DFT results

Task: estimate the r2SCAN with HSE06 band edges result for Lu vacancy in Lu2WO6 (space group P212121) (site 4a at 0.01 0.1 0.47, in the growth that favours it most) (remark: further charges may be stable).
Answer: formation energy at the VBM for charge state +2 1.21 eV, formation energy at the VBM for charge state +1 2.67 eV, formation energy at the VBM for charge state -1 6.38 eV, formation energy at the VBM for charge state -2 7.96 eV and formation energy at the VBM for charge state -3 9.99 eV

Q: What does DFT (r2SCAN) give for the (112) facet of FeB (space group I41/amd) (outermost layer B, subsurface Fe)?
A: The direction-averaged surface stress (tensile positive) is 5.0 N/m.

Task: estimate the r2SCAN+rVV10 result for SnPtF6 (space group C2/m).
Answer: exfoliation energy normalised by in-plane area 16.7 meV Å⁻², exfoliation energy E_exf 56 meV/atom, ionisation energy I of the free-standing layer 7.96 eV and E_vac − E_CBM (monolayer) 5.70 eV

Q: What does hybrid DFT (HSE06) give for the (010) facet of Bi2BaB4O10 (space group P21/c) (outermost layer O (out of BaBO2), subsurface a half layer of O, O, BaBO (out of BaBO2) and B, from the bulk band edges)?
A: The ionisation energy is 7.52 eV.

Q: What does DFT (r2SCAN) give for the (100) facet of type-I clathrate Cu3Ba4Ge20 (outermost layer Ba3Cu2Ge4, subsurface 2 Ge)?
A: The work function Φ is 3.34 eV.

Task: estimate the DFT (r2SCAN) result for the (101) facet of Mo3P (space group I-42m) (outermost layer 2 P, subsurface Mo and, on the other side, outermost layer Mo, subsurface Mo and Mo).
Answer: average surface energy 2.55 J/m^2 and mean tensile surface stress averaged over in-plane directions 2.5 N/m

Task: estimate the DFT (r2SCAN) result for the (310) facet of MnV8 (space group I4/mmm) (outermost layer a half layer of V2Mn, subsurface 3 V).
Answer: direction-averaged surface stress (tensile positive) 0.7 N/m

Task: estimate the PBE0 result for a defect pair of zirconium-site niobium and oxygen-site nitrogen in baddeleyite (ZrO2).
Answer: binding energy for (N_O-Nb_Zr)³⁺ formed from N_O²⁺ + Nb_Zr⁺ (energy cost of separating the pair) -0.25 eV, binding energy for (N_O-Nb_Zr)⁰ formed from N_O⁻ + Nb_Zr⁺ (energy cost of separating the pair) 0.60 eV, binding energy for (N_O-Nb_Zr)⁻ formed from N_O⁻ + Nb_Zr⁰ (energy cost of separating the pair) 0.15 eV and binding energy for (N_O-Nb_Zr)²⁻ formed from N_O⁻ + Nb_Zr⁻ (energy cost of separating the pair) -0.21 eV

Task: estimate the r2SCAN with HSE06 band edges result for a selenium vacancy in B3 BeSe (in the growth regime where the defect forms most readily).
Answer: formation energy at the VBM for charge state +2 -0.26 eV, formation energy at the VBM for charge state +1 1.44 eV, formation energy at the VBM for charge state 0 3.31 eV, formation energy at the VBM for charge state -1 6.90 eV, formation energy at the VBM for charge state -2 10.31 eV and formation energy at the VBM for charge state -3 14.05 eV

Q: What does DFT (r2SCAN) give for the (100) surface of YVB4 (space group Pbam) (ending in B (out of YVB2) over B, YVB (out of YVB2) and B)?
A: The work function Φ is 4.39 eV.

Task: estimate the r2SCAN+rVV10 with HSE06 band edges result for carbon-site nitrogen in C9H21P (space group P-1) (Wyckoff 2i, at 0.22 0.33 0.44 in direct coordinates).
Answer: (0/+) donor level above the valence band 2.26 eV, donor ionization energy (0/+) 3.36 eV, acceptor ionization energy (-/0) 2.99 eV and (-/0) acceptor level below the conduction band 2.63 eV

Task: estimate the r2SCAN+rVV10 with HSE06 band edges result for oxygen-site carbon in PbOHCl (space group C2/m).
Answer: unpaired electron number in the q = -2 state 0.00

Task: estimate the DFT (r2SCAN) result for the (011) facet of y-Y2Si2O7 (outermost layer O, subsurface O, from the bulk band edges).
Answer: electron affinity 2.10 eV

Q: What does DFT (r2SCAN) give for the (10-11) surface of SmIr3B2 (space group P6/mmm) (ending in half a plane of Ir over B)?
A: The work function Φ is 3.99 eV.

Task: estimate the hybrid DFT (HSE06) result for the (0001) facet of TaBiSrO6 (space group P-31c) (outermost layer a half layer of Sr, subsurface 3 O, from the bulk band edges).
Answer: ionisation energy 6.41 eV

Task: estimate the DFT (r2SCAN) result for the (10-11) facet of Sc2TeSe (space group R3m) (outermost layer Sc, subsurface Se).
Answer: work function Φ 3.10 eV

Task: estimate the RPA+ on HSE06's orbitals result for Na migration by the interstitial mechanism in LiTaO3 (rhombohedral, charge +1) (remark: this method missed its lab check).
Answer: activation energy for 3D migration 2.30 eV

Q: What does r2SCAN+rVV10 give for Cu2RuO5 (space group P4mm)?
A: The monolayer thickness between outermost atomic centers is 2.56 Å, the relaxation strain of the exfoliated layer is 0.0 %, the d_interlayer (bulk) is 4.87 Å and the d_min (interlayer, atom to atom) is 3.02 Å.

Q: What does DFT (r2SCAN) give for the (10-12) surface of MoN2 (space group P-6m2) (ending in N over MoN, from the bulk band edges)?
A: The electron affinity is 4.22 eV.

Q: What does DFT (r2SCAN) give for the (001) surface of Sr3Ga2O6 (space group I4/mmm) (ending in O over Sr, from the bulk band edges)?
A: The electron affinity is 2.48 eV.

Task: estimate the DFT (r2SCAN) result for a defect pair of hydrogen at an interstitial site and arsenic-site carbon in cubic BAs (space group F-43m).
Answer: acceptor ionization energy (-/0) 0.85 eV

Task: estimate the hybrid DFT (HSE06) result for a defect pair of a gallium antisite on the arsenic site and arsenic-site carbon in GaAs.
Answer: binding energy for p-type limit, E_F = E_v (energy cost of separating the pair) 0.54 eV, binding energy for E_F = E_v + E_g/2 (energy cost of separating the pair) 0.02 eV, binding energy for n-type limit, E_F = E_c (energy cost of separating the pair) -0.47 eV and binding energy for neutral defects (energy cost of separating the pair) 0.59 eV

Q: What does r2SCAN with HSE06 band edges give for silicon-site phosphorus in CdAg2SiSe2S2 (space group C2) (in the growth regime where the defect forms most readily) (remark: further charges may be stable)?
A: The formation energy at the VBM for charge state +1 is -0.21 eV, the formation energy at the VBM for charge state 0 is 1.28 eV and the formation energy at the VBM for charge state -1 is 2.61 eV.

Task: estimate the DFT (r2SCAN) result for the (-113) facet of ZnBa2B6O12 (space group P-1) (outermost layer O, subsurface O and O).
Answer: energy of filled surface states above the top of the valence band 0.76 eV, depth of empty surface states below the conduction band minimum 0.16 eV and direction-averaged surface stress (tensile positive) -0.1 N/m

Task: estimate the hybrid DFT (HSE06) result for a defect pair of sulfur on a lattice site and indium on a lattice site in Ge (remark: a level of In_Ge–S_Ge(-1) may be missing).
Answer: acceptor ionization energy (-/0) 0.72 eV and (-/0) acceptor level below the conduction band 0.03 eV

Q: What does r2SCAN+rVV10 with HSE06 band edges give for an antimony vacancy in antimonselite (Sb2Se3) (Wyckoff position 4c at (0.03, 0.25, 0.17), growth conditions giving the defect its lowest formation energy) (remark: further charges may be stable)?
A: The formation energy at the VBM for charge state +1 is 0.35 eV, the formation energy at the VBM for charge state 0 is 1.38 eV, the formation energy at the VBM for charge state -1 is 1.63 eV, the formation energy at the VBM for charge state -2 is 2.43 eV and the formation energy at the VBM for charge state -3 is 2.51 eV.

Task: estimate the r2SCAN with HSE06 band edges result for barium-site potassium in ScBa2O3F (space group I4mm) (Wyckoff site 2a, x = 0, y = 0, z = 0) (remark: further charges may be stable).
Answer: unpaired electron number in the q = 0 state 1 and unpaired electron number in the q = -1 state 0.00

Q: What does hybrid DFT (HSE06) give for the (100) surface of La2NiO4 (space group P42/ncm) (ending in half a plane of O over O, from the bulk band edges)?
A: The ionisation energy is 5.62 eV.

Q: What does DFT (r2SCAN) give for a dilute Y impurity in hexagonal InNi3 (remark: it replaces In; with a chemical potential of -0.44 eV for the replaced atom)?
A: The solution enthalpy referenced to the pure solute element is -0.81 eV.

Task: estimate the hybrid DFT (HSE06) result for a phosphorus vacancy in AlSr2GeP (space group P21/m) (remark: further charges may be stable).
Answer: (0/+) donor level above the valence band 0.67 eV and donor ionization energy (0/+) 0.02 eV

Q: What does DFT (r2SCAN) give for a defect pair of sulfur-site oxygen and sulfur-site carbon in tungstenite (WS2) (space group P63/mmc) (remark: C_S–O_S(0) has its parts in two layers)?
A: The binding energy for (C_S-O_S)⁰ formed from C_S⁰ + O_S⁰ (energy cost of separating the pair) is 0.00 eV.

Task: estimate the DFT (r2SCAN) result for a neutral aluminum vacancy in Al8Fe4Ho (space group I4/mmm) (Wyckoff 8i, x = 0.34, y = 0, z = 0, aluminum-rich growth).
Answer: formation energy 2.35 eV